Compound  Symmetry  Functional  Shear modulus [GPa]  Young's modulus [GPa]
Ca₂In  P6₃/mmc  r²SCAN  14  37
double perovskite barium nickel tungstate  -  r2SCAN+rVV10  80  205